DFT results

Task: estimate the HSE06 ΔSCF on r2SCAN+rVV10 geometries result for a surface Si atom (bonded to 3 N, and to O of the adsorbate; 0.2 Å below the adsorbate-free surface's top heavy atom) beside intact adsorbed acetic acid on pristine (0001) facet of β-phase Si3N4 (coverage 0.67 per nm²) (remark: its lab check passed, but had no case like this; the surface is metastable, as it has a lower form; at best metastable, as a reacted form is lower).
Answer: Si 2p3/2 binding energy (referenced to the vacuum level of the adsorbate-free surface, calibrated to one measured line) 106.59 eV and Si 2p3/2 binding energy shift relative to the substrate peak -0.23 eV

Task: estimate the LAK on r2SCAN geometries result for an O atom (bonded to 2 In and 2 Zn; 3.33 Å from the defect) at an O vacancy holding one H (charge -1; as H on metal; the missing O was bonded to 2 In and 1 Ga; nearest metals Ga at 1.9 Å, In at 2.0 Å, In at 2.2 Å, Zn at 3.3 Å and Zn at 3.4 Å) in amorphous InGaZnO4 of low density (4.75 g/cm³) (remark: such values missed their lab check; a learned potential made the glass; the structure isn't a minimum in HSE06; metals trap two of the electrons, and in HSE06 such forms are almost never as stable as charge +1).
Answer: oxygen-17 quadrupolar coupling C_Q 3.73 MHz

Task: estimate the r2SCAN-D4//ωB97X-D3(BJ) result for the gas-phase dissociative electron attachment e⁻ + SiMe2(OSiMe3) → SiMe2⁻ + OSiMe3 (remark: not checked against measurements).
Answer: minimum energy thermochemically required for the reaction at 0 K 4.01 eV

Q: What does ωB97M-V/SMD//B3LYP-D4 with no outer waters give for aqueous-phase [AuCl2]− (linear, singlet)?
A: The WBO(Au–Cl) is 0.43.

Task: estimate the r2SCAN ΔSCF on r2SCAN+rVV10 geometries result for an O atom (bonded to C, and to Hf of the surface) of intact adsorbed hexafluoroacetylacetone (enol) on bare m-HfO2(-111) surface (coverage 0.76 per nm²) (remark: not checked against measurements; at best metastable, as a reacted form is lower).
Answer: core-level O 1s binding-energy shift (relative to O bonded to C in gaseous Hhfac) -2.05 eV, initial-state part of the O 1s shift (relative to O bonded to C in gaseous Hhfac) -0.84 eV and final-state (screening) part of the O 1s shift (relative to O bonded to C in gaseous Hhfac) -1.21 eV

Task: estimate the optB88-vdW//r2SCAN+rVV10 result for the reaction HfCp2Cl2 → C10H9Cl2Hf* + H* (by C-H scission; HfCp2Cl2 = dichlorobis(cyclopentadienyl)hafnium) at a full inhibitor layer of butanethiol (bound by BuSH → C4H9S* + ½ H2; 5.7 per nm²) on clean (0001) surface of ruthenium (1.57 nm² cell) (remark: not checked against measurements; a surface atom is drawn up, over an unknown barrier; from a constrained structure, not a true saddle; the inhibitors move aside, over an unknown barrier).
Answer: transition-state level, with the zero of energy at the separated reactants 6.12 eV, activation barrier relative to the adsorbed state 6.84 eV and change in transition-state energy on inhibition, inhibited minus uninhibited, most favourable site on each surface 7.50 eV

Task: estimate the hybrid DFT (HSE06) result for beryllium at the silicon position paired with hydrogen in an interstitial position in 4H-SiC (on the quasi-cubic site of Si, net spin 1 μB at charge 0 and 0 μB at charge -1, in a metastable form at charge -1) (remark: such barriers missed their lab check, and real ones can be far lower).
Answer: classical barrier for electron capture at charge state 0 (configuration-coordinate diagram) 2.09 eV

Task: estimate the HSE06 + Boltzmann transport with a constant relaxation time result for TiOsP (space group P-62m) (r2SCAN structure) (remark: the same calculation in r2SCAN missed its lab check on Hall coefficients for a constant mean free path; a component's sign depends on the scattering that is assumed; so anisotropic that a polycrystal's value can lie far from the mean).
Answer: ordinary R_H at 295 K (H ∥ a, low-field limit, negative if electron-like) 3.37 ×10⁻¹⁰ m³/C, R_H (ordinary, B → 0, B ∥ c, T = 295 K, negative if electron-like) 11.7 ×10⁻¹⁰ m³/C and directional mean of the ordinary Hall coefficient for ω_cτ ≪ 1 at 295 K (R_H < 0 for electrons) 6.14 ×10⁻¹⁰ m³/C

Task: estimate the r2SCAN-D4/SMD//B3LYP-D4 result for the aqueous cleavage of the B-O bond of [B(OH)F2-OSiH3]⁻ (a cluster model of borosilicate glass) by HF with H3O⁺ (3 further explicit waters, etchant at 1 mol/L, its parts already together, dissociative path) (remark: this method missed its lab check; the change with temperature is unreliable).
Answer: base-10 logarithm of the per-bond Eyring rate in s⁻¹ at 80 °C and a pre-associated etchant concentration of 1 mol L⁻¹ 6.0

Task: estimate the LAK on r2SCAN geometries result for an O atom (bonded to 1 In and 3 Zn; 3.04 Å from the defect) at interstitial H (charge +1; as a hydroxyl; nearest metals Zn at 2.1 Å, Zn at 2.4 Å, In at 2.6 Å, In at 2.7 Å and Zn at 2.7 Å) in a-In-Zn-O (cation ratio In:Zn = 1:3) (remark: such values missed their lab check; a learned potential made the glass; includes a lasting rearrangement of the glass; the sign means little, as η is near 1).
Answer: oxygen-17 quadrupolar coupling C_Q -1.23 MHz

Q: What does DFT (r2SCAN) give for nitrogen in an interstitial position in cubic diamond (C) (in its lowest form at each charge)?
A: The relaxation volume for q = +1, E_F at the VBM is 10.0 Å^3, the defect relaxation volume in charge state +1 at E_F = E_CBM is 10.9 Å^3, the (dE_f/dε_∥)_min over orientations, (001) biaxial strain, tension positive, q = +1, E_F = E_VBM is -742 meV/%, the max. slope of formation energy vs. (001) biaxial tensile strain across orientational variants of the defect, q = +1, E_F = VBM is -161 meV/%, the strain derivative of the defect formation energy for uniaxial stress along [110] (tensile strain positive), charge state +1, E_F at the VBM, minimum over defect orientations is -366 meV/% and the maximum strain derivative of the defect formation energy over orientations, uniaxial tension along [110], charge state +1, Fermi level at the VBM is -63 meV/%.

Q: What does ωB97X-D3(BJ) give for the gas-phase protolysis Co(acac)2 + HCl → Co(acac)Cl + Hacac (Hacac: acetylacetone (enol), acac: acetylacetonate)?
A: The Co–Cl internuclear separation for the new bond in the first-listed product is 2.14 Å, the Mayer bond order (MBO) of the newly formed Co–Cl bond in the first product is 1.01, the q_Hirshfeld(Co) in product 1 is 0.42 e, the new H–O bond length in the second product is 1.01 Å and the BO_Mayer(H–O) of the new bond in product 2 is 0.86.

Q: What does PBE0-D3(BJ)//ωB97X-D3(BJ) give for the gas-phase dissociative ionization e⁻ + SbOF3 → SbOF2⁺ + F + 2 e⁻ (remark: not checked against measurements; a ground state's spin is unsure)?
A: The minimum energy thermochemically required for the reaction at 0 K is 14.58 eV.

Task: estimate the ωB97M-V//ωB97X-D3(BJ) result for gaseous RuS2⁻ (anion of: ruthenium disulfide) (remark: a ground state's spin is unsure).
Answer: ground state multiplicity M 4

Q: What does r2SCAN on r2SCAN+rVV10 geometries give for a C atom (bonded to 3 H and O) of intact adsorbed MeOH on amorphous Al2O3 with 7.2 F per nm² (coverage 0.90 per nm²) (remark: one small patch, and a learned potential made the glass; the surface is metastable, as it has a lower form)?
A: The Bader effective charge of carbon in the ground state is 0.40 e, the net Bader charge of the core-ionized carbon atom, core-hole charge included is -0.63 e and the increase in the adsorbate's Bader electron population with the core hole (an overestimate of the charge transfer) is 0.09.

Q: What does LAK on r2SCAN geometries give for an O atom (neighbours Ga at 1.80 Å (which has 4 O), Ga at 1.90 Å (5 O), In at 2.04 Å (5 O); 3.96 Å from the defect) at interstitial H (charge -1; as H on metal; nearest metals Ga at 1.7 Å, In at 1.7 Å, Ga at 2.6 Å, In at 2.9 Å and In at 3.4 Å) in amorphous In-Ga oxide (In:Ga = 3:1) (remark: such values missed their lab check; a learned potential made the glass; usually not the lowest form at this charge; includes a lasting rearrangement of the glass)?
A: The oxygen-17 quadrupolar coupling C_Q is 4.70 MHz and the electric field gradient asymmetry parameter is 0.55.

Task: estimate the scalar-relativistic Hartree-Fock result for a pair of neutral S atoms in vacuum (lowest electronic state found, relative to the separate atoms) (remark: not checked against measurements).
Answer: interatomic potential at 0.45 Å 878.2 eV, interatomic potential at 0.5 Å 651.3 eV, interatomic potential at 0.6 Å 384.6 eV, interatomic potential at 0.7 Å 245.6 eV, interatomic potential at 0.8 Å 165.3 eV and interatomic potential at 0.9 Å 111.5 eV

Task: estimate the ωB97M-V//ωB97X-D3(BJ) result for the gas-phase ion-pair formation e⁻ + Ta(NtBu)Br2 → TaBr2⁻ + NtBu⁺ (rearranged) + e⁻ (remark: not checked against measurements; a ground state's spin is unsure).
Answer: minimum energy thermochemically required for the reaction at 0 K 10.28 eV

Q: What does DFT (r2SCAN) give for a lattice vacancy in Ge (net spin 0 μB at charge 0 and 1 μB at charge -1) (remark: the spin is unsure; depends on the cell's size; this method missed its lab check)?
A: The (0/−) acceptor level above the valence band is 0.15 eV and the (0/−) acceptor level below the conduction band is 0.30 eV.

Q: What does LAK on r2SCAN+rVV10 geometries give for Nb-doped 2H-MoSe2 (P63/mmc) with 2% of Mo sites substituted (3.2×10²⁰ cm⁻³) (bulk layered crystal, periodic array of neutral dopants, at the undoped r2SCAN+rVV10 lattice, no spin-orbit coupling) (remark: not checked against measurements)?
A: The hole Fermi energy (E_v − E_F) with the acceptors replaced by host atoms and their holes compensated by jellium is 0.182 eV.

Task: estimate the detailed balance with unit sticking on optB88-vdW//rev-vdW-DF2 result for CH2CCHCCH adsorbed on Mo(111) (remark: the same calculation in rev-vdW-DF2 missed its lab check on binding energies).
Answer: log10 of the rate constant for desorption in s⁻¹ at 200 °C -32.7, log10 of the rate constant for desorption in s⁻¹ at 300 °C -23.4 and log10 of the rate constant for desorption in s⁻¹ at 400 °C -17.0

Task: estimate the ωB97M-V//ωB97X-D3(BJ) result for the gas-phase dissociation SrMe⁺ → Sr⁺ + CH3 (remark: not checked against measurements).
Answer: fragmentation energy at 0 K 2.04 eV

Task: estimate the binary-encounter-Bethe (BEB) theory on Hartree-Fock orbitals with an ωB97M-V threshold result for gaseous V(NMe2)2 (name: bis(dimethylamido)vanadium) (remark: not checked against measurements; Hartree-Fock's electronic state may differ from DFT's).
Answer: peak electron-impact TICS 19.7 Å² and energy of the electron-impact ionisation cross-section maximum 76 eV

Task: estimate the PBE0-D3(BJ)/SMD//B3LYP-D4 result for Si cluster model SiH(SiH3)2-H undergoing Si-H oxidation by aqueous HO2⁻ (no further explicit waters, etchant at 1 mol/L) (remark: this method missed its lab check; with so few waters the separated reactants lie too high, so the etchant seems too reactive).
Answer: reactant-complex free energy at 25 °C, referenced to the free reactants 24.4 kJ mol⁻¹ and Gibbs energy ΔG of the post-reactive complex relative to the reactants at infinite separation (25 °C) -424.3 kJ mol⁻¹

Q: What does r2SCAN molecular dynamics give for the recoil ejection of F from the surface of Cl-terminated Si(100)-(2×1) (initially one Cl per dimer atom) with 1.7 Cl atoms per nm² replaced by F (kick along the outward normal to the F atom, which has 1 F-Si bond to the surface and lies 0.44 Å below the highest atom, 1.18 nm² cell at 0 K) (remark: this method missed its lab check on differences between elements' cohesive energies)?
A: The recoil energy threshold is 6.74 eV and the recoil threshold energy normalised by the frozen-atom removal energy is 1.17.

Task: estimate the r2SCAN+rVV10 result for antipolar orthorhombic (Pbca) HfO2 with Si on 6.25% of the cation sites (clamped to the polar phase's (111) plane at -1% biaxial strain, in its own lowest orientation, one quasi-random Hf30Si2O64 cell).
Answer: effective number of nearest neighbors of Si 4.7, average bond length of Si 1.765 Å, effective number of nearest neighbors of Hf 6.8, average bond length of Hf 2.126 Å, effective number of nearest neighbors of O 3.2 and average bond length of O 2.084 Å

Q: What does r2SCAN+rVV10 give for Zn grown pseudomorphically on Mo(100) (remark: this method missed its lab check on wetting; the slab's magnetism may be an artefact)?
A: The film growth energy per atom for ML 1 with unstrained bulk metal as the reference (negative sign = wetting) is -1.23 eV, the per-atom energy of added monolayer 2 with the unstrained bulk metal as zero is 0.08 eV, the per-atom energy of added monolayer 3 with the unstrained bulk metal as zero is 0.12 eV, the change in surface energy on adding the first monolayer, relative to the bulk metal is -1.99 J/m2, the −E_ads per atom for the first monolayer, relative to free atoms (positive = bound) is 2.91 eV and the subsurface burial energy of the first monolayer, per atom (negative if burial is favored) is 2.03 eV.

Task: estimate the scalar-relativistic r2SCAN result for the Cl + Mn system (two neutral atoms in free space) (lowest electronic state found, spin-unrestricted).
Answer: net number of unpaired electrons at 1.1 Å 4, net number of unpaired electrons at 1.2 Å 4, net number of unpaired electrons at 1.3 Å 4, net number of unpaired electrons at 1.4 Å 4, net number of unpaired electrons at 1.5 Å 4 and net number of unpaired electrons at 1.6 Å 4

Task: estimate the PBE0-D3(BJ)//ωB97X-D3(BJ) result for the gas-phase dissociative electron attachment e⁻ + IrCp(CO)(SMe2) → Ir(CO)(SMe2) + Cp⁻ (remark: not checked against measurements).
Answer: minimum energy thermochemically required for the reaction at 0 K 1.84 eV

Task: estimate the DFT (r2SCAN) result for a Ga dangling bond (backed by three N) with Ge in place of the Ga near the interface of SiO2 on the polar faces of GaN (0.7 Å into the GaN from interface 1, the Ga face, (0001), of GaN against SiO2) (remark: one site in one model; not checked against measurements).
Answer: passivation reaction energy (negative if exothermic) exchanging atoms with Ge and α-Ga (Fermi level at mid-gap of GaN) 1.1 eV

Task: estimate the LAK + Boltzmann transport with a constant mean free path result for orthorhombic MgAlSi (space group Pnma) (r2SCAN structure, axes b < a < c) (remark: not checked against measurements).
Answer: transverse Lorentz-force magnetoresistance Δρ/ρ (mean over three axes, B × MFP = 100 T nm) 2.4 %, transverse Lorentz-force magnetoresistance Δρ/ρ (mean over three axes, B × MFP = 1000 T nm) 53 %, orbital Δρ/ρ (B ∥ I, three-axis average, Bℓ = 100 T nm) 1.3 % and orbital Δρ/ρ (B ∥ I, three-axis average, Bℓ = 1000 T nm) 28 %

Q: What does r2SCAN on r2SCAN+rVV10 geometries give for a free-standing (101) film of 5 cation layers cut from tetragonal (P42/nmc) ZrO2 (indexed on a 3.6 × 3.6 × 5.2 Å cell, with 1 × (O replaced by 2 Cl) on each face per 45 Å² cell) (remark: not checked against measurements)?
A: The surface energy (mean of both faces, relative to the crystal and free HCl and H2O at 0 K) is 0.51 J/m2, the energy measured from bulk monoclinic (P21/c) and reservoirs of free HCl and H2O at 0 K is 224.8 meV per cation, the energy of the parent bulk crystal relative to the bulk monoclinic (P21/c) phase is 79.8 meV per cation, the E_sub per substitution of 2 Cl for one O on the pristine slab, using HCl and producing H2O (negative when energetically favoured) is -2.065 eV and the absolute electrostatic potential energy difference between the vacuum regions on either side of the slab is 0.00 eV.